Li2PtSn (F-43m) was studied in r²SCAN, where its mean atomic volume equals 15.7 A^3/atom. ZrNi<sub>2</sub>ZnBi<sub>2</sub> (No. 115) was studied in r²SCAN, where its net magnetization equals 0.00 μB/atom. Within HSE06, Ba4OTe3 (P4/nmm) is found to have a theoretical minimum direct energy gap of 2.44 eV. Within PBE, LiBaGaF<sub>6</sub> (No. 216) is found to have a ρ<sub>calc</sub> of 4.22 g/cc, an energy relative to competing phases of 22 meV/atom and a cohesion energy of 4.58 eV per atom.